Simulation summary

Q: What does DFT-r2SCAN give for the (100) surface of AuAlS2 (space group I-42d) (remark: perhaps lowered by a distortion)?
A: The surface energy per unit area is 0.28 J/m².

Task: estimate the DFT-r2SCAN result for the (010) Ba$_{4}$In$_{6}$O$_{13}$ surface (space group No. 45).
Answer: surface energy per unit area 1.09 J/m²